HSE06 on r2SCAN geometries run on a-InGaZnO4 cooled at a rate of 270 × 10¹² K/s, Ga atom (bonded to 4 O; 3.93 Å from the defect) at an O vacancy holding one H (charge -1; as H on metal; the missing O was bonded to 2 In and 2 Zn; nearest metals Zn at 1.7 Å, Zn at 1.9 Å, In at 2.7 Å, In at 2.7 Å and Ga at 3.2 Å) (remark: such values missed their lab check; a learned potential made the glass; metals trap two of the electrons, and in HSE06 such forms are almost never as stable as charge +1; includes a lasting rearrangement of the glass) finished: ⁷¹Ga quadrupole coupling C_Q (eQV_zz/h) = -24.6 MHz